Mn₂ScSi₂ (space group I4/mmm, no. 139) was studied in TM, where its formation energy equals -0.68 eV/atom.

Within r2SCAN+rVV10+SOC, SnZn₂CdSr (space group Imm2, no. 44) is found to have a formation energy of -0.31 eV/atom.

Within r²SCAN, Cu₃NiMg₂ (space group R3̄m, no. 166) is found to have a formation energy of -0.14 eV/atom.

Zn₂CdMg (space group I4̄m2, no. 119) was studied in PET-OMat-S (machine-learned potential), where its formation energy equals -0.02 eV/atom.

CsSiH3 (space group P21/m) was studied in PET-OMAD-S (machine-learned potential), where its formation energy equals -0.18 eV/atom.

ScAlN2 (space group P2/m) was studied in r2SCAN+rVV10 (remark: doubtful: it includes the strain energy of another functional's geometry), where its formation energy equals -1.81 eV/atom.

Within r2SCAN+D3(BJ)-ATM, AlIn₅N₆ (space group Cmmm, no. 65) is found to have a formation energy of -0.13 eV/atom.

Zn₂Cu₃Sr (space group P6/mmm, no. 191) was studied in HSE06 (remark: doubtful: it includes the strain energy of another functional's geometry), where its formation energy equals -0.12 eV/atom.